Task: estimate the DFT (r2SCAN) result for a Sb substitutional on Mo in molybdenum phosphide (P3m1, #156) (1/18 substitution).
Answer: substitution energy E_sub 5.54 eV

Task: estimate the DFT (LDA) result for a neutral Si vacancy (next to 2 Si and 2 Sn) in SnSi₂Ge₃ (Pmm2, #25) (24-atom cell, μ_i = μ_i(pure element)) (remark: doubtful: it includes the strain energy of another functional's geometry).
Answer: defect formation enthalpy ΔH_f 2.20 eV

Q: What does hybrid DFT (HSE06) give for a (0001)-cut slab of NiCu₂Al₂ (roughly 10 angstroms thick, using the ordered phase's crystallographic axes)?
A: The calculated E_gap is 0.00 eV.

Task: estimate the DFT-PBEsol result for a Ga substitutional on Sn (next to 6 Nb and 6 Sn) in TiNbCSn (P6̄m2, #187) (1/8 substitution).
Answer: substitution energy E_sub -0.51 eV

Task: estimate the DFT (r2SCAN) result for HfZr₂MoC₄ (C2/m, #12).
Answer: average DOS within approximately ±0.2 eV of the Fermi level 0.324 states/eV per atom

Q: What does DFT-PBEsol give for Fe3CoNi6 (P21/m) (remark: without LO-TO splitting)?
A: The highest Γ-point phonon frequency is 302 cm^-1.

Q: What does DFT (r2SCAN) give for a neutral Sn antisite on the Ge site (site 3 of 12) in ordered Sn₀.₀₆₂₅Ge₀.₇₅Si₀.₁₈₇₅ (P3m1, #156) (supercell size: 64 atoms)?
A: The average outward relaxation of the first-neighbor shell around the defect is 0.119 Å and the largest atomic shift in the host crystal is 0.187 Å.

Q: What does DFT-PBEsol give for Ta2Co3Ru (R-3m)?
A: The E_f is -0.21 eV atom⁻¹.

Task: estimate the hybrid DFT (HSE06) result for the (10-11) surface of CaSnO3 (R-3) (4.5 Å film).
Answer: CBM depth below vacuum 1.63 eV

Q: What does DFT (r2SCAN) give for a neutral Ga vacancy in La₃GaO (P4/mmm, #123) (25-atom cell, μ_i = μ_i(pure element))?
A: The defect formation enthalpy ΔH_f is 1.18 eV.

Q: What does DFT-PBEsol give for a (010)-oriented surface of Hf₂NiGe₂ (C2/m, #12) (7.8 Å slab)?
A: The E_vac − E_F is 4.39 eV.

Task: estimate the HSE12s result for VSiSb (P4/nmm, #129).
Answer: average DOS within approximately ±0.2 eV of the Fermi level 0.117 states/eV per atom

Task: estimate the SCAN+rVV10 result for ordered SrPd₂In₀.₅Ga₀.₅ (C2/c, #15) (remark: doubtful: it includes the strain energy of another functional's geometry).
Answer: E_f -0.72 eV atom⁻¹

Task: estimate the SevenNet-l3i5+D3(BJ) (machine-learned potential) result for a two-dimensional crystal of Sr₂SnI₆ (C2/m, #12) (thickness 1 layer).
Answer: E_f -1.54 eV atom⁻¹

Task: estimate the HISS+SOC result for a (100)-cut slab of Ba₂As (slab thickness of about 10 Å) (remark: doubtful: this k-mesh is coarse for a metal).
Answer: E_vac − E_F 2.11 eV

Task: estimate the hybrid DFT (HSE06) result for the (001) surface of NiCu (I41/amd) (12.2 Å film) (remark: doubtful: it includes the strain energy of another functional's geometry).
Answer: surface formation energy 0.08 J m-2

Task: estimate the DFT (LDA) result for Li3PO4 (I-42m).
Answer: CBM effective mass 0.64 mₑ

Q: What does PBEsol+DMFT give for a neutral Fe vacancy in LiTl2FeF6 (Fm-3m) (40-atom cell)?
A: The long-time d-shell moment in the paramagnet (maximum over sites) is 4.821 Bohr magnetons and the max. instantaneous d moment is 4.838 Bohr magnetons.

Task: estimate the DFT-PBEsol result for a (110)-oriented surface of WSnS₃Te (Imm2, #44) (10.5 Å slab).
Answer: calculated E_gap 0.00 eV

Q: What does hybrid DFT (HSE06) give for a neutral Li interstitial in Ga2NP (Cm) (24-atom cell)?
A: The calculated max. energy gap near E_F is 0.632 eV and the calculated E_LUMO − E_HOMO is 0.000 eV.

Q: What does r2SCAN+rVV10 give for Cr₃TeSe₈ (P3̄m1, #164) (remark: doubtful: it includes the strain energy of another functional's geometry)?
A: The E_f is -0.48 eV atom⁻¹.

Task: estimate the DFT (LDA) result for the (101) surface of BaSr4Zn (P4/mmm) (11.6 Å film).
Answer: average DOS within approximately ±0.2 eV of the Fermi level 1.075 states/eV per atom

Task: estimate the DFT (LDA) result for a (101̄0)-oriented surface of RhCoPt₂ (R3̄m, #166) (7.8 Å slab).
Answer: magnetic moment 0.57 μB per atom

Task: estimate the DFT-PBEsol result for BaPd₆Sb₄ (P6̄m2, #187).
Answer: average DOS within approximately ±0.4 eV of the Fermi level 0.476 states/eV per atom